Computed values

compound; symmetry; system; method; remark; surface energy [J/m2]
lanthanum aluminum selenide (La2Al2Se); No. 166; (10-11) surface, 14.9 Å film; hybrid DFT (HSE06); doubtful: it includes the strain energy of another functional's geometry; 1.17
gadolinium platinum silicide (GdPt2Si2); No. 129; (100) surface, 8.3 Å film; DFT-PBEsol; -; 1.49
barium magnesium arsenide (BaMg2As2); No. 139; (100) surface, 12.9 Å film; DFT (LDA); doubtful: it includes the strain energy of another functional's geometry; 1.01
IrCo; I41/amd; (001) surface, 9.3 Å film; DFT (r2SCAN); doubtful: it includes the strain energy of another functional's geometry; 2.84
Ti-Ni-Cu-Al compound TiNiCuAl; No. 216; (110) surface, 10.4 Å film; DFT (r2SCAN); -; 2.03
Mg-Zn compound Mg4Zn3; No. 176; (0001) surface, 11.5 Å film; r2SCAN+D3(BJ)-ATM; -; 0.86
MnCu2Ga; Fm-3m; (110) surface, 4.1 Å film; DFT-PBEsol; -; 1.53
Mg3SSe2; No. 71; (100) surface, 9.5 Å film; PET-OMat-S (machine-learned potential); -; 0.78